Simulation summary

Within PBEsol, Sc substituting for Hf in a stack of monoclinic HfO2(010) sandwiched between Mo(110) electrodes with 5.6 extra O atoms/nm² (in m-HfO2, 3.2 Å from the outermost atomic plane of the electrode at interface 1, coordinated by 7 O, 9.4×10¹³ cm⁻²) (remark: one site in one model; not checked against measurements) is found to have an E_f(EF = EF,electrode) relative to hcp Sc and hcp Hf of -0.23 eV.